[r2SCAN meta-GGA] La4AcN5 [Immm]: d_NN(La–N) = 2.61 angstrom, d_NN(Ac–N) = 2.68 angstrom
[r²SCAN+rVV10] indium telluride chloride [P21/c]: effective hole mass for density of states calculations = 2.0 m0, effective density of states in the valence band at 300 K = 7e+19 per cm³, energy separation between the two highest valence bands = 0.01 eV
[r2SCAN meta-GGA] Nb3N [Pnma]: modulus of rigidity (G) = 99.0 GPa, modulus of elasticity in tension = 256 GPa, Poisson's coefficient ν = 0.29, theoretical density = 8.04 g cm⁻³, bulk modulus −V(∂P/∂V) = 207 GPa, universal elastic anisotropy index = 1.4
[r2SCAN meta-GGA] LaNiSb [P-6m2]: N(E_F) including spin-orbit coupling = 0.54 per eV per atom
[r2SCAN meta-GGA] Y7Ir2Te2 [Imm2]: reflectance at 450 nm = 36 %, reflectance at 550 nm = 37 %, reflectance at 633 nm = 44 %, reflectance at 650 nm = 45 %
[r2SCAN meta-GGA] Ti6ZnSn [Pm-3]: maximum integrated spin magnetization within an atomic sphere = 0.55 Bohr magnetons
[r²SCAN+rVV10] C3H7ClOSn [P21/c]: electron DOS effective mass = 2.6 m0, effective conduction band density of states (300 K) = 1e+20 per cm³, CB1–CB2 separation = 0.19 eV, hole effective mass = 4.8 m0, effective hole mass for density of states calculations = 4.5 m0, effective density of states in the valence band at 300 K = 2.4e+20 per cm³
[r2SCAN meta-GGA] CoGa5 [I4/mcm]: incompressibility = 96 GPa
[r²SCAN+rVV10] C13H9CoN5O5 [C2/c]: formation energy = -0.19 eV/atom
[r2SCAN meta-GGA] Hf2Zr6Pd3Ag [P4/mmm]: unscreened Drude plasma frequency ħω_p = 3.79 eV, minimum unscreened ħω_p over polarizations = 2.72 eV, lowest plasmon energy ħω_pl = 12.80 eV, −Re(ε)/Im(ε) at a wavelength of 633 nm = 0.14, solar-weighted absorptance of an optically thick sample = 39 %, light transmittance τ_v of a 10 nm layer = 18 %
[r²SCAN+rVV10] NaSrI2Br [P21/m]: Sr quadrupolar coupling magnitude = 16.0 MHz, highest nuclear quadrupole resonance frequency of strontium = 2.63 MHz, main component V_zz of the EFG tensor at Br = -2.63 ×10²¹ V/m², EFG asymmetry parameter η at the Br site = 0.28, Br quadrupolar coupling magnitude = 19.7 MHz, highest nuclear quadrupole resonance frequency of bromine = 9.96 MHz
[r²SCAN+rVV10] C10H8Cl2Cu2N2 [P-1]: energy above hull (E_hull) = 243 meV/atom, cohesive energy = 4.95 eV/atom, theoretical density = 2.21 g cm⁻³
[r²SCAN+rVV10] C19H12ClN3O [P-1]: electron DOS effective mass = 5.7 m0, effective conduction band density of states (300 K) = 3.4e+20 per cm³, CB1–CB2 separation = 0.02 eV, hole effective mass = 2.6 m0, effective hole mass for density of states calculations = 2.8 m0, effective density of states in the valence band at 300 K = 1.2e+20 per cm³
[r2SCAN meta-GGA] La3Ir7Ge2 [R-3m]: N(E_F) including spin-orbit coupling = 0.67 per eV per atom
[r2SCAN meta-GGA] Ti3Sb2(PO4)6 [R3]: number of electrons in occupied 3p states per P atom = 1.0, centre of gravity of the occupied P 3p states with respect to the top of the valence band = -5.46 eV, number of electrons in occupied 2p states per O atom = 5.0, centre of gravity of the occupied O 2p states with respect to the top of the valence band = -3.30 eV
[r2SCAN meta-GGA] Sc8SbAs3Te4 [R-3m]: reflectance at 450 nm = 33 %, reflectance at 550 nm = 34 %, reflectance at 633 nm = 33 %, reflectance at 650 nm = 33 %